Simulation summary

We ran r2SCAN on Sc2PdAl (P4/mmm) and found that its interband imaginary permittivity ε″ at 3 eV is 11 and its interband imaginary permittivity ε″ at 5 eV is 11.

We ran r2SCAN+rVV10 on La4SbTe3 (Cmmm) and found that its interband imaginary permittivity ε″ at 0.5 eV is 3.4, its interband imaginary permittivity ε″ at 0.75 eV is 1.2, its interband imaginary permittivity ε″ at 1 eV is 0.93, its interband imaginary permittivity ε″ at 1.25 eV is 1.4, its interband imaginary permittivity ε″ at 1.5 eV is 1.9 and its interband imaginary permittivity ε″ at 2 eV is 4.0.

When ScCoNiP2 (I-4m2) is calculated with r2SCAN, the interband imaginary permittivity ε″ at 3 eV is 12 and the interband imaginary permittivity ε″ at 5 eV is 9.2.

When La2CuZn5 (Cmcm) is calculated with r2SCAN, the interband imaginary permittivity ε″ at 3 eV is 9.4 and the interband imaginary permittivity ε″ at 5 eV is 7.8.